| formula | space group | system | theory | remark | result | experiment |
|---|---|---|---|---|---|---|
| orthorhombic B3 Ga1 P2 Sb2 | #35 | - | GGA-PBEsol | - | K0 107 GPa | - |
| MgSnZn8O10 | P-4 | - | GGA-PBEsol | - | MgZn4O5–SnZn4O5 mixing energy (I-4 endmembers as reference) 0.740 meV atom⁻¹ | - |
| CdSb-type zinc monoantimonide | - | antimony-site tellurium, 1/16 substitution | r²SCAN+D3(BJ)-ATM | doubtful: it includes the strain energy of another functional's geometry | substitutional energy 0.35 eV | - |
| monoclinic Mo1 Nb1 W2 | #12 | neutral niobium-on-molybdenum antisite defect, 32-atom cell, μi = μi(pure element) | PET-MAD-S 1.6 (machine-learned potential) | - | ΔEf -0.04 eV | - |
| CsRbCd2Br6 | Fm-3m | - | PET-OMat-S (machine-learned potential) | - | K0 25 GPa | - |
| monoclinic ordered Hf0.5Ti0.5O2 | #12 | (100) face, t_film = 10.0 Å | r²SCAN | - | calculated electronic band gap 2.36 eV | Hf0.5Ti0.5O2 (orthorhombic, Pbcn): optical gap = 3.42 eV (film, as deposited, indirect allowed transition, XPS Hf:Ti 0.48:0.52, optical absorption) |
| elemental silver (Ag) | - | (110) face, t_film = 8.8 Å | GGA-PBEsol | doubtful: it includes the strain energy of another functional's geometry | surface energy σ 1.19 J m⁻² | Ag (Fm-3m): mean surface energy = 1.14 J/m² (crystal-vapour) |
| Ti2N2O | Cmc21 | - | GGA-PBE | - | cell length a 10.09 Å; unit-cell edge length b 6.052 Å; lattice parameter c 5.466 Å; crystallographic density Dx 2.780 g cm⁻³; average nearest-neighbor distance 1.859 Å; O–neighbour distance averaged over the 2 closest atoms 1.825 Å | - |